Task: estimate the DFT-r2SCAN result for monoclinic ScSbF6 (C2/m, No. 12).
Answer: static k value 17.5

Task: estimate the HISS result for TaNb2Si2 (P4/mbm).
Answer: computed E_gap 0.00 eV

Task: estimate the rVV10 result for NbMoSe3Te (P3m1).
Answer: C33 55.95 GPa, C44 9.84 GPa and Poisson's ratio (Hill) 0.278

Q: What does PBEsol+DMFT give for orthorhombic Zr2MnB4 (Immm, No. 71)?
A: The largest persistent d-electron local moment in the paramagnet is 1.968 μB, the largest instantaneous d-shell moment m_inst is 2.705 μB and the quasiparticle mass renormalisation is 3.491.

Task: estimate the PET-OMat-S (machine-learned potential) result for Ti2TaBi (P4/mmm).
Answer: G_Hill 51.78 GPa, E_VRH 135.4 GPa, C11 181.1 GPa, C12 104.4 GPa, C13 75.78 GPa and C33 184.2 GPa

Q: What does optB88-vdW give for monoclinic La3Bi6SbAs2 (C2/m, No. 12) (+1% (010) biaxial strain)?
A: The N(E) within ~0.4 eV of EF is 0.602 states/eV per atom.

Q: What does DFT-r2SCAN give for trigonal Be6Te5O (P31m, No. 157)?
A: The crystal density is 5.087 g/cm3, the average nearest-neighbour interatomic distance is 2.109 Å, the lattice constant a is 6.570 Å, the unit-cell parameter c is 6.182 Å, the mean nearest-neighbour (NN) distance of oxygen for a coordination number of 4 is 1.734 Å and the mean nearest-neighbour (NN) distance of tellurium for a coordination number of 4 is 2.475 Å.

Q: What does DFT-HSE06 give for MgMn2Hg2Te5 (Imm2) (remark: not the ground state)?
A: The crystal density is 5.739 g/cm3, the average nearest-neighbour interatomic distance is 2.789 Å, the lattice constant a is 4.599 Å, the lattice constant b is 4.600 Å, the unit-cell parameter c is 32.10 Å and the Mn-site bond length averaged over the 4 nearest neighbours is 2.771 Å.